DFT results

r2SCAN+rVV10 predicts that SrBi2As2 (R-3m) has a nearest neighbours (Bi–As) of 2.88 Å and a nearest neighbours (Sr–As) of 3.23 Å.